Computed values

Calculations on CuPb2Sn (I4/mcm) with r2SCAN meta-GGA yield a modulus of rigidity (G) of 14 GPa and a Young's modulus E of 39 GPa.